Task: estimate the r²SCAN ΔSCF on r²SCAN+rVV10 geometries result for an O atom (in C2H3O2; bonded to C, and to In of the surface) of reacted acetic acid (split into C2H3O2 (on In and Zn) and H (on O)) on bare amorphous InGaZnO4 (coverage 0.86 per nm²) (remark: not checked against measurements; one small patch, and a learned potential made the glass; other products may be lower).
Answer: core-level O 1s binding-energy shift (relative to O bonded to C in gaseous AcOH) -0.20 eV, initial-state part of the O 1s shift (relative to O bonded to C in gaseous AcOH) 1.60 eV and final-state (screening) part of the O 1s shift (relative to O bonded to C in gaseous AcOH) -1.80 eV

Q: What does r²SCAN ΔSCF give for an O atom (neighbours Zn at 1.96 Å (which has 4 O), In at 2.12 Å (5 O), In at 2.13 Å (5 O), In at 2.23 Å (5 O); 3.53 Å from the defect) at an O vacancy (charge +2; the missing O was bonded to 4 In; nearest metals In at 1.8 Å, In at 2.3 Å, In at 2.7 Å, In at 2.7 Å and In at 3.4 Å) in amorphous InZnO_x (In/Zn = 1/1) (remark: not checked against measurements; a learned potential made the glass; the structure isn't a minimum in HSE06; includes a lasting rearrangement of the glass; without the cell's charged background, about 0.2 eV higher per unit of positive charge)?
A: The core-level O 1s binding-energy shift (relative to its element's mean in the defect-free film) is 0.39 eV.

Q: What does r²SCAN ΔSCF give for an O atom (neighbours Zn at 1.95 Å (which has 4 O), Ga at 1.97 Å (4 O), Zn at 2.00 Å (4 O), Ga at 2.01 Å (4 O); 2.06 Å from the defect) at an O vacancy (charge +2; the missing O was bonded to 1 Ga and 2 Zn; nearest metals Ga at 1.8 Å, Zn at 2.1 Å, Zn at 2.2 Å, Ga at 3.2 Å and Zn at 3.5 Å) in amorphous GaZnO_x (Ga/Zn = 1/1) (remark: not checked against measurements; a learned potential made the glass; without the cell's charged background, about 0.2 eV higher per unit of positive charge)?
A: The core-level O 1s binding-energy shift (relative to its element's mean in the defect-free film) is 1.34 eV.

Q: What does r²SCAN ΔSCF give for an O atom (of a hydroxyl; neighbours Ga at 2.04 Å (which has 5 O), Ga at 2.07 Å (5 O), Zn at 2.13 Å (5 O); H at 0.974 Å; 0.97 Å from the defect) at interstitial H (charge +1; as a hydroxyl; nearest metals Ga at 2.3 Å, Zn at 2.4 Å, Ga at 2.5 Å, Ga at 2.9 Å and In at 3.3 Å) in amorphous In-Ga-Zn oxide (In:Ga:Zn = 2:1:2) (remark: a learned potential made the glass; includes a lasting rearrangement of the glass; without the cell's charged background, about 0.2 eV higher per unit of positive charge)?
A: The core-level O 1s binding-energy shift (relative to its element's mean in the defect-free film) is 1.95 eV.